First-principles data

Ag5 Bi1 Te6 [C2/m] by r2SCAN meta-GGA => electronic density of states near the Fermi level (within about 0.4 eV) 0.508 states/eV per atom
B1 Ca1 Si1 [P6̄m2], B-site C, 8.33% C by DFT (PBEsol) => electronic density of states near the Fermi level (within about 0.4 eV) 0.306 states/eV per atom